Ge1 Hg1 O3 (space group R-3c, No. 167)
functional: r2SCAN
median photon energy of the optical transitions: 7.723 eV

Co1 S4 Ti2 (space group C2/m, No. 12), (001) face, 10.2 Å thick layer
functional: LDA
E_vac − E_F: 5.08 eV

B1 Mg2 Pt6 (space group Fm-3m, No. 225), neutral missing Mg atom, 36-atom supercell
functional: HSE06
density of electronic states g(E) within roughly 0.4 eV on either side of the Fermi level: 0.462 states/eV per atom

Ag2 Au5 Cu1 (space group C2/m, No. 12)
functional: vdW-DF
density of electronic states g(E) within roughly 0.4 eV on either side of the Fermi level: 0.277 states/eV per atom

Fe3 Hf2 Mo1 (space group R-3m, No. 166), neutral Mo-on-Hf antisite, 24-atom supercell
functional: PBEsol+DMFT
remark: not the ground state
largest long-lived d-shell local moment in the paramagnetic state: 0.878 Bohr magnetons
max. d-shell μ_inst: 2.013 Bohr magnetons

Mo1 O6 Ta1 V2 (space group P1, No. 1), F incorporated on the O sublattice (site 2 of 2), substitution level 1/18
functional: vdW-DF-C09
remark: doubtful: it includes the strain energy of another functional's geometry
substitution energy E_sub: 1.26 eV

H6 Pb1 Sr1 (space group R-3, No. 148)
functional: SevenNet-l3i5 (machine-learned potential)
remark: doubtful
volume per atom: 11.3 Å³ per atom

Ca1 N1 Rh1 (space group P4_2/mmc, No. 131), neutral missing N atom, 24-atom supercell, referenced to the pure elements
functional: MACE-MPA-0 (machine-learned potential)
E_f: 1.81 eV

ε-vanadium oxyphosphate (space group Cc, No. 9), Si incorporated on the P sublattice, substitution level 1/4
functional: HSE06
theoretical widest DOS gap near the Fermi level E_F: 2.749 eV
theoretical electronic gap between occupied and empty levels: 0.216 eV
total magnetic moment per cell: 1 Bohr magnetons
largest local spin magnetic moment μ_spin: 0.243 Bohr magnetons

La2 Ni1 O6 Zn1 (space group R-3, No. 148), (11-20) face, 5.5 Å thick layer
functional: r2SCAN
average nearest-neighbor distance: 1.959 angstrom
extent of the slab's atomic coordinates along the surface normal: 4.716 angstrom
shortest nearest-neighbor distance: 1.819 angstrom

Ag1 In1 Pt1 Sc1 (space group F-43m, No. 216), (110) face, 7.0 Å thick layer
functional: PBEsol
theoretical band gap: 0.00 eV

Mo3 S3 Se1 Te2 (space group Cm, No. 8), two-dimensional crystal, 1-layer
functional: HSE12s
remark: doubtful
ionisation energy: 5.22 eV